Formula  Symmetry  System  Theory  Result
cubic Sr₆ZrO₈  Fm-3m, #225  -  DFT (r2SCAN)  average Bader volume per Sr atom 17.5 Å3; average Bader volume per Zr atom 10.3 Å3; average Bader volume per O atom 17.8 Å3
tetragonal Tl₂HgSnTe₄  I-42m, #121  119Sn Mössbauer spectrum  r2SCAN+rVV10  isomer shift at Sn nuclei (CaSnO₃ or SnO₂ standard) 1.93 mm/s; quadrupolar splitting for Sn -0.06 mm/s; electric field gradient V_zz at Sn 0.78 ×10²¹ V/m²; EFG asymmetry parameter η at the Sn site 0.00